According to HSE06, Be replacing Si adjacent to Al replacing Si in 4H-SiC (4H polytype, charge -1, spin 1, on the hexagonal site of Si and the hexagonal site of Si, about C1 symmetry, nucleus: C with 3 Si at 1.86 to 1.87 Å, with the most spin) (remark: the ground state is unsure) has an A_iso(¹³C) of 30.7 MHz, an anisotropic ¹³C HFC A_aniso (A∥ = A_iso + 2A_aniso) of 23.9 MHz, a ∫(ρ↑ − ρ↓) dV over the atom's Voronoi cell of 0.521 electrons, a s-orbital spin population in the atom's PAW sphere of 0.018 electrons and a local p-channel spin population (PAW-sphere projection) of 0.274 electrons.
According to DD-PBE0 on HSE06 geometries, a substitutional Zn dopant in cubic diamond (C) (charge +1, spin 3/2, about Td symmetry, nucleus: C with 4 C at 1.53 to 1.54 Å, 2.33 Å from the atom with the most spin, mean of 12 alike) has an A_iso(¹³C) of 7.63 MHz, an anisotropic ¹³C HFC A_aniso (A∥ = A_iso + 2A_aniso) of 1.91 MHz and a ∫(ρ↑ − ρ↓) dV over the atom's Voronoi cell of 0.040 electrons.